First-principles data

r²SCAN gives Ir2 O12 Sr6 Ti1 (C2/m) a shortest Ti–O distance of 1.93 Å, a shortest Ir–O distance of 1.96 Å and a shortest Sr–O distance of 2.42 Å.

r²SCAN predicts that Sc6 Se5 Te1 (C2/m) has a spectral reflectance R(λ) at 450 nm of 10 %, a spectral reflectance R(λ) at 550 nm of 35 %, a spectral reflectance R(λ) at 633 nm of 56 % and a spectral reflectance R(λ) at 650 nm of 58 %.

r²SCAN predicts that Ca3 In1 Zn2 (P4/mmm) has an intraband plasma frequency of 5.83 eV, an rms band velocity at the Fermi level of 8.16 ×10⁵ m/s, an electrical resistivity times electron MFP of 12.3 ×10⁻¹⁶ Ω m², an ωp,min of 5.21 eV, a ħω_p (max) of 6.12 eV and a figure of merit ρλ along the optimal transport axis of 11.1 ×10⁻¹⁶ Ω m².

r²SCAN gives F5 Pd1 Rb1 (Imma) an electron effective mass me* along the a direction of 0.58 m_0, a me* along b of 15 m_0 and an effective mass of electrons along the crystallographic c axis of 25 m_0.

r2SCAN+rVV10 shifted to the HSE06 gap gives As1 Bi1 O3 (P2_1/c) a refractive index at 51° from [001] at a wavelength of 589 nm of 2.29, an index of refraction at 14° to the a-axis for a wavelength of 589 nm of 2.32 and an index of refraction for b-polarized light (589 nm) of 2.33.

r2SCAN+U predicts that Ba2 Mn1 O4 (Pnma) has a n(Ba 5p) per atom summed over filled states of 5.9, a centroid of the occupied Ba 5p PDOS (E_VBM = 0) of -12.01 eV, a n(Mn 3d) per atom summed over filled states of 4.9, a centroid of the occupied Mn 3d PDOS (E_VBM = 0) of -4.18 eV, a n(O 2p) per atom summed over filled states of 5.1 and a centroid of the occupied O 2p PDOS (E_VBM = 0) of -3.13 eV.

r²SCAN predicts that Cr1 Mo1 V1 W2 (P2_1/m) has a C44 of 147 GPa, a C55 of 122 GPa, a C66 of 108 GPa, a C15 of 34.9 GPa, a C25 of -16.1 GPa and a C35 of -1.1 GPa.

r²SCAN gives Si7 Y4 (Pmm2) an E_f of -0.62 eV per atom.

r²SCAN predicts that Ni6 Si5 Zr3 (Pmmn) has a DOS at EF of 0.47 per eV per atom.

r2SCAN+rVV10 predicts that Cr2 Rb2 Se6 Ti1 (C2/m) has an electron DOS effective mass of 4.7 m_0, a CB effective density of states at 300 K of 2.5e+20 cm^-3, an E(next same-spin CB) − E(lowest CB) of 0.01 eV, a separation between Ec↑ and Ec↓ of 0.04 eV, a hole effective mass mh* of 0.98 m_0 and a mdh* of 1.5 m_0.

r²SCAN predicts that Ba3 C4 Co1 (C2/m) has an atomic volume of 21.2 Å³ per atom.

r2SCAN+rVV10 shifted to the HSE06 gap gives I6 Pu1 Rb1 Tl2 (R3) a calculated offset of the absorption onset above the band gap of 0.75 eV, a direct optical absorption onset E_onset at 10 μm⁻¹ of 4.77 eV, an absorption coefficient at 589 nm from direct transitions of 0.00 per μm and an ideal PCE at 0.5 μm absorber thickness (direct transitions only) of 4.2 %.